Simulation summary

| Formula | Symmetry | Theory | Remark | Mixing energy relative to WS3 and MoS3 in the P4/ncc structure [meV atom⁻¹] |
|---|---|---|---|---|
| MoW3S12 | P4 | LDA | doubtful: it includes the strain energy of another functional's geometry | -0.117 |
| ordered Mo0.75W0.25S3 | P4, #75 | r2SCAN+rVV10 | doubtful: it includes the strain energy of another functional's geometry | -0.142 |
| ordered Mo0.5W0.5S3 | P4cc, #103 | rev-vdW-DF2 | doubtful: the cell and its end members may not have kept one structure | -0.361 |